First-principles data

crystal & system & functional & remark & result \\
\hline
excess nitrogen atom in a-Ru80P20 & in one cell, at the most stable site, with nearby atoms Ru 1.94, Ru 1.95, Ru 1.97, Ru 2.05, Ru 2.17 Å away, without zero-point energy & PBEsol on rescaled r²SCAN geometries & not checked against measurements; a learned potential made the glass & solution energy per atom at the most stable site relative to N2 gas 0.32 eV \\
excess oxygen atom in a-Mo36Si18N46 & in one cell, at the most stable site, with nearby atoms Si 1.62, Si 1.64, N 2.56 Å away, without zero-point energy & RPBE on rescaled r²SCAN geometries & not checked against measurements; a most stable site has a host atom moved to another place, and a lower one may have been missed; a learned potential made the glass & solution energy E_sol at the lowest-energy site (per atom, referenced to triplet O2 gas) -2.82 eV \\
an extra C atom in amorphous W2C & mean over cells, without zero-point energy & r²SCAN & not checked against measurements; a learned potential made the glass & solution energy per atom at the lowest-energy site, referenced to diamond -0.16 eV \\
an extra B atom in amorphous Ta4N5 & in one cell, at the most stable site, with nearby atoms N 1.45, N 1.49, N 1.50, Ta 2.61, Ta 2.71, Ta 2.97, Ta 2.99 Å away, without zero-point energy & RPBE on rescaled r²SCAN geometries & not checked against measurements; a most stable site has a host atom moved to another place, and a lower one may have been missed; a learned potential made the glass & solution energy at the most stable site per atom, relative to α-rhombohedral B -0.31 eV \\
excess hydrogen atom in a-TaC & mean over cells, without zero-point energy & RPBE on rescaled r²SCAN geometries & not checked against measurements; the glass itself settled at a site, which makes this unsure; a learned potential made the glass & solution energy per atom at the most stable site relative to H2 gas -0.23 eV \\
excess fluorine atom in a-Cu50Ta50 & in one cell, at the most stable site, with nearby atoms Ta 2.14, Ta 2.15, Ta 2.23, Ta 2.26 Å away, without zero-point energy & r²SCAN & not checked against measurements; a learned potential made the glass & solution energy per atom at the most stable site relative to F2 gas -2.66 eV \\
excess sulfur atom in a-TiSi & mean over cells, without zero-point energy & PBEsol on rescaled r²SCAN geometries & not checked against measurements; a site's energy may be too low, if the glass itself settled; a most stable site has a host atom moved to another place, and a lower one may have been missed; a learned potential made the glass & solution energy E_sol at the lowest-energy site (per atom, referenced to triplet S2 gas) -2.62 eV \\
excess nitrogen atom in a-Ti35Al15N50 & in one cell, at the most stable site, with nearby atoms Al 1.84, Ti 1.89, Ti 2.06, Ti 2.26, Ti 2.40 Å away, without zero-point energy & r²SCAN & not checked against measurements; a learned potential made the glass & solution energy per atom at the most stable site relative to N2 gas -2.50 eV \\